We ran ωB97X-D3(BJ) on gaseous SiCl3Br⁻ (doublet, anion of: bromotrichlorosilane) and found that its shortest distance from the central silicon atom to a ligand chlorine atom is 2.105 Å, its longest Si–Cl distance from the central atom to a ligand is 2.216 Å, its Si–Br separation is 2.472 Å, its smallest Br–Si–Cl valence angle is 97 °, its widest angle at silicon between Si–Br and Si–Cl bonds is 155 ° and its minimum bond angle θ(Cl–Si–Cl) is 98 °.
When gaseous SiCl2(AsH3)⁻ (doublet, in loosely held pieces, anion of: (arsine)dichlorosilicon) is calculated with ωB97X-D3(BJ), the d_min(Si–Cl) is 2.199 Å and the Si–As separation is 3.257 Å.